| formula | space group | functional | result |
|---|---|---|---|
| Pd₉Au₂In | No. 123 | r2SCAN | Vzz at the Au nucleus 0.01 ×10²¹ V/m² |
| YbNiIr | No. 74 | r2SCAN | Vzz at the Ir nucleus -23.0 ×10²¹ V/m²; ηQ(Ir) 0.24 |
| Mo₃OsBe₈ | No. 156 | r2SCAN | Vzz at the Os nucleus -3.68 ×10²¹ V/m²; ηQ(Os) 0.00; Os NQCC (absolute value) 76.6 MHz; position of the highest-frequency peak in the osmium NQR spectrum 38.3 MHz |
| Mg₂Hg₂OF₆ | No. 227 | r2SCAN | Vzz at the Hg nucleus -29.1 ×10²¹ V/m²; ηQ(Hg) 0.00 |
| Li₃Au₄Al | No. 139 | r2SCAN | Vzz at the Au nucleus 9.08 ×10²¹ V/m²; ηQ(Au) 0.32; Au NQCC (absolute value) 120 MHz; position of the highest-frequency peak in the gold NQR spectrum 61.1 MHz |
| BaCaLa₂Pt | No. 123 | r2SCAN | Vzz at the Pt nucleus -41.6 ×10²¹ V/m²; ηQ(Pt) 0.00 |
| CuHg₂GaTe₄ | No. 121 | r²SCAN+rVV10 | Vzz at the Hg nucleus -6.43 ×10²¹ V/m²; ηQ(Hg) 0.00; Hg NQCC (absolute value) 60.1 MHz; position of the highest-frequency peak in the mercury NQR spectrum 30.1 MHz |
| Ba₂RhAu | No. 38 | r2SCAN | Vzz at the Au nucleus 27.6 ×10²¹ V/m²; ηQ(Au) 0.87; Au NQCC (absolute value) 365 MHz; position of the highest-frequency peak in the gold NQR spectrum 204 MHz |
| K2HgO2 | I4/mmm | r2SCAN | Vzz at the Hg nucleus -80.2 ×10²¹ V/m²; ηQ(Hg) 0.00 |
| Sc6Rh5Ir | Cmmm | r2SCAN | Vzz at the Ir nucleus -0.39 ×10²¹ V/m²; ηQ(Ir) 0.04; Ir NQCC (absolute value) 7.74 MHz; position of the highest-frequency peak in the iridium NQR spectrum 3.87 MHz |
| CaAu4Ge2 | C2/m | r2SCAN | Vzz at the Au nucleus -22.6 ×10²¹ V/m²; ηQ(Au) 0.11 |
| Hf2FeCoPt2Al2 | P-4m2 | r2SCAN | Vzz at the Hf nucleus -2.57 ×10²¹ V/m²; ηQ(Hf) 0.78; Hf NQCC (absolute value) 209 MHz; position of the highest-frequency peak in the hafnium NQR spectrum 41.9 MHz; ηQ(Co) 0.84 |
| Ir₂Cu₂Zn₅ | No. 2 | r2SCAN | Vzz at the Ir nucleus -7.43 ×10²¹ V/m²; ηQ(Ir) 0.95; Ir NQCC (absolute value) 147 MHz; position of the highest-frequency peak in the iridium NQR spectrum 83.6 MHz |
| Pd₆AuIn | No. 12 | r2SCAN | Vzz at the Au nucleus -0.86 ×10²¹ V/m²; ηQ(Au) 0.03; Au NQCC (absolute value) 11.4 MHz; position of the highest-frequency peak in the gold NQR spectrum 5.69 MHz; ηQ(In) 0.08 |
| CaIrBi₂ | No. 129 | r²SCAN+rVV10 | Vzz at the Ir nucleus -6.34 ×10²¹ V/m²; ηQ(Ir) 0.00 |
| SrMgPt₂Al₂ | No. 164 | r2SCAN | Vzz at the Pt nucleus 14.4 ×10²¹ V/m²; ηQ(Pt) 0.00 |
| TlIrF₆ | No. 148 | r2SCAN | Vzz at the Ir nucleus 40.2 ×10²¹ V/m²; ηQ(Ir) 0.09; Ir NQCC (absolute value) 794 MHz; position of the highest-frequency peak in the iridium NQR spectrum 398 MHz |
| Sc3Pd2AuIn3 | P-62m | r2SCAN | Vzz at the Au nucleus 22.7 ×10²¹ V/m²; ηQ(Au) 0.00; Au NQCC (absolute value) 300 MHz; position of the highest-frequency peak in the gold NQR spectrum 150 MHz |
| La₅Pt₂Al₃ | No. 63 | r2SCAN | Vzz at the Pt nucleus 46.4 ×10²¹ V/m²; ηQ(Pt) 0.04 |
| Zr₅Ru₄Ir | No. 123 | r2SCAN | Vzz at the Ir nucleus -8.33 ×10²¹ V/m²; ηQ(Ir) 0.00; Ir NQCC (absolute value) 164 MHz; position of the highest-frequency peak in the iridium NQR spectrum 82.2 MHz |
| La₄RuIr | No. 15 | r2SCAN | Vzz at the Ir nucleus 8.02 ×10²¹ V/m²; ηQ(Ir) 0.90 |
| Sr₅Ir₆O₁₈ | No. 204 | r2SCAN | Vzz at the Ir nucleus -27.6 ×10²¹ V/m²; ηQ(Ir) 0.01; Ir NQCC (absolute value) 545 MHz; position of the highest-frequency peak in the iridium NQR spectrum 273 MHz |
| Pt₃Te₈ | No. 148 | r²SCAN+rVV10 | Vzz at the Pt nucleus -5.18 ×10²¹ V/m²; ηQ(Pt) 0.74 |
| Sr₂RuIrO₆ | No. 148 | r2SCAN | Vzz at the Ru nucleus -0.50 ×10²¹ V/m² |